Computed values

formula, space group, case, theory, result
rhombohedral KLa4Te5, R-3m, -, r2SCAN+rVV10, ρ 5.78 g cm⁻³; formation energy ΔEcp relative to the most competing phases 5 meV per atom; cohesion energy 4.83 eV per atom; DOS at EF 0.51 per eV per atom
As2Te2Se, R-3m, -, r2SCAN+rVV10, volume 26.7 A^3/atom
trigonal KIrSeS, P-3m1, -, DFT (r2SCAN), bulk elastic modulus 71 GPa
monoclinic Mg2Zr3N5, C2/m, (10-3) facet, the study of adsorption in HSE06+D4 (starting from r2SCAN's structures), ΔE_ads of O (HSE06-D4) -0.83 eV
tetragonal Ba4Sb2S, I-42d, -, r2SCAN+rVV10, enthalpy of formation -1.61 eV per atom
triclinic Bi2CuSbO4(TeO3)2, P-1, -, DFT (r2SCAN), ρ 7.20 g cm⁻³; formation energy ΔEcp relative to the most competing phases 83 meV per atom; cohesion energy 3.90 eV per atom
trigonal Au3Ti6N4, P-31m, (0001) facet, DFT (r2SCAN), surface formation energy 1.01 J/m²
triclinic V2W2O11, P-1, -, r2SCAN+D4, enthalpy of formation -2.40 eV per atom